Task: estimate the rev-vdW-DF2 result for O₂(ads) on PF₃-precovered Rh(111) with a PF₃ areal density of 3.0 × 10^14 cm⁻² (1.01 nm² of surface per periodic cell).
Answer: nearest surface Rh distance from adsorbate O 1.97 angstrom and internal O-O bond length of the adsorbate 1.43 angstrom